MnZn2 (space group P4/mmm) was studied in GGA-PBEsol (remark: not the ground state), where its D$_{calc}$ equals 6.394 g/cm3, its average distance from each atom to its closest neighbor equals 2.509 Å, its a-axis lattice constant equals 4.242 Å, its lattice parameter c equals 2.680 Å and its avg. NN distance at the Zn site (10 neighbors) equals 2.739 Å.
Within r²SCAN, MnFe$_3$Ni$_{12}$ (space group #123) (+1% axial strain along [110] at fixed cross-section) is found to have a DOS within ~0.4 eV of E$_F$ of 0.549 states/eV per atom, a spin polarization ratio near the Fermi energy of -46.80 %, a highest spin moment of any atom of 3.679 μB, a strain energy per atom of 1.270 meV atom⁻¹ and an axial stress under uniaxial loading (tensile positive) of 3.622 GPa.